First-principles data

Calculations on the initial uptake of MoO2Br2 after the inhibitor butanethiol (100 Pa; a full layer wherever it stays) on bare TiN(100) versus amorphous SiO2 with 4.1 OH per nm² (precursor at 10 Pa) with transition-state theory on optB88-vdW//r2SCAN+rVV10 (no better than guessing on published processes) (remark: r2SCAN+rVV10 missed its lab check on sticking probabilities; first steps on ideal surfaces, not a film's selectivity; one patch of a glass that a learned potential made; the limits are for a further step that takes 1 s or no time; the slab has a lower form; this approach missed its lab check on selectivity; uptake on TiN(100) is rough) yield a lower end of the estimated range of log10 of the TiN(100) versus SiO₂ uptake-rate ratio at 250 °C of -12.1, a lower end of the estimated range of log10 of the TiN(100) versus SiO₂ uptake-rate ratio at 400 °C of -9.3, a lower end of the estimated range of log10 of the TiN(100) versus SiO₂ uptake-rate ratio at 550 °C of -9.2, a log10 of the TiN(100)/SiO₂ uptake rate ratio, upper limit, at 250 °C of -9.2, a log10 of the TiN(100)/SiO₂ uptake rate ratio, upper limit, at 400 °C of -7.1 and a log10 of the TiN(100)/SiO₂ uptake rate ratio, upper limit, at 550 °C of -5.7.